Calculated properties

## rhombohedral Sr₃RuS₆ [R-3c]
r²SCAN-L results
remark: doubtful: it includes the strain energy of another functional's geometry
formation energy: -1.27 eV per atom

## orthorhombic La₃CeCu₂O₈ [Amm2], P = 2 GPa
HSE06 results
computed band gap: 0.00 eV